crystal, system, theory, remark, result
amorphous oxide of In and Zn in the atomic ratio 1:2, "Zn atom (bonded to 4 O; 3.80 Å from the defect) at interstitial H (charge -1; as H on metal; nearest metals Zn at 1.7 Å, Zn at 1.8 Å, In at 2.1 Å, Zn at 3.1 Å and Zn at 3.7 Å)", DFT-r2SCAN, "such values missed their lab check; a learned potential made the glass; usually not the lowest form at this charge; the sign means little, as η is near 1", ⁶⁷Zn C_Q 17.1 MHz; asymmetry ηQ of the quadrupole coupling tensor 0.93
Sc/Ta co-doped tetragonal ZrO2 (P42/nmc) with 6.25% Sc and 6.25% Ta on the cation sites, "stress-free, one quasi-random Zr28Sc2Ta2O64 cell", r2SCAN+rVV10, not checked against measurements, shortest pseudocubic lattice parameter 5.071 Å; intermediate pseudocubic lattice parameter 5.073 Å; longest pseudocubic lattice parameter 5.199 Å
pristine Ru(0001) compared to a-HfO2 with a surface OH density of 6.7 per nm², "initial uptake of Hf(NO3)4 with no inhibitor, precursor at 10 Pa", transition-state theory on optB88-vdW//r2SCAN+rVV10 (no better than guessing on published processes), "r2SCAN+rVV10 missed its lab check on sticking probabilities; first steps on ideal surfaces, not a film's selectivity; one patch of a glass that a learned potential made; this approach missed its lab check on selectivity; uptake on HfO2 may be too high; uptake on Ru(0001) may be too high", log10 of the ratio of the uptake rate on Ru(0001) to that on HfO2 at 150 °C 0.0; log10 of the ratio of the uptake rate on Ru(0001) to that on HfO2 at 250 °C 0.0; log10 of the ratio of the uptake rate on Ru(0001) to that on HfO2 at 350 °C 0.0
"a single Fe adatom on bare TiN(111), ending in Ti", unreacted with the surface, DFT-PBEsol, the same calculation in r2SCAN+rVV10 missed its lab check; the slab's magnetism may be an artefact, Eb = E_slab + E_atom − E_slab+atom 4.68 eV
subsurface interstitial N under the Pt(111) surface, "2.1 N atoms/nm², most stable site 2.15 to 4.3 Å deep", BEEF-vdW on rescaled rev-vdW-DF2 geometries, the same calculation in rev-vdW-DF2 missed its lab check on pure metals, absorption energy of N relative to NH3(g) − 3/2 H2(g) (negative = exothermic) 2.70 eV; energy relative to the N adatom 1.53 eV
"hydroxylated monoclinic ZrO2(-111), with 4.5 bridging OH per nm²", "reaction O-H* + Hf(NMe2)4 → O-Hf(NMe2)3* + HNMe2 (Hf(NMe2)4 = tetrakis(dimethylamido)hafnium) at a full inhibitor layer of butanal (bound by butanal + H* → C4H9O*; 3.0 per nm²), less one molecule per cell,, 1.33 nm² cell", rev-vdW-DF2//r2SCAN+rVV10, not checked against measurements; the separated products may be too high, "overall reaction energy, separated reactants to separated products -1.90 eV"
single layer of NbOI2-type NbOBr2, "at +4% strain along the metal-oxygen chain axis with the other axis held, relaxed from a polar start", DFT-r2SCAN, not checked against measurements, valence band maximum with respect to the top-surface vacuum level -5.915 eV; E_CBM − E_vac (top side) -4.467 eV
"free-standing HfO2 slab (parent phase: non-polar orthorhombic Pbcn, orientation: (100), cation layers: 6)", "indexed on a 4.9 × 5.7 × 5.2 Å cell, with 2 H2O taken up on each face per 30 Å² cell", r2SCAN+rVV10, not checked against measurements, formation energy relative to monoclinic P21/c bulk and gas-phase H2O at 0 K 112.0 meV per cation; energy of the parent bulk crystal relative to the bulk monoclinic (P21/c) phase 120.4 meV per cation
gas-phase dissociation FeCp(CO)2⁺ → Fe(CO)2 + Cp⁺, -, ωB97M-V//ωB97X-D3(BJ), not checked against measurements, dissociation energy D_0 5.33 eV
an extra N atom in amorphous Ti42Si8N50, "mean over cells, most stable site half filled in equilibrium with ideal N2 gas", PBEsol on rescaled r2SCAN geometries, "not checked against measurements; the glass itself settled at a site, which makes this unsure; a most stable site has a host atom moved to another place, and a lower one may have been missed; a learned potential made the glass", log₁₀[p_gas(25 °C)/bar] -66.2; log₁₀[p_gas(100 °C)/bar] -51.1; log₁₀[p_gas(400 °C)/bar] -24.4
decomposition of adsorbed MoO(NH) to adsorbed MoO and NH over the Mo/N-terminated (001) surface of β-Mo2N, -, optB88-vdW//rev-vdW-DF2, the same calculation in rev-vdW-DF2 missed its lab check, activation barrier relative to the adsorbed reactant 1.68 eV
amorphous W2C with one added Ti atom, "relaxed from the largest voids, mean over sites", DFT-r2SCAN, this method missed its lab check; a learned potential made the glass; the glass settled further at some sites; other atoms move most in some hops; some hops end in hardly any well; single hops understate the barrier to diffusion, "single-hop diffusion barrier, easiest hop 3.21 eV; formation energy of the saddle-point configuration of the lowest-barrier hop, with μ_Ti = E(bulk Ti) 2.31 eV"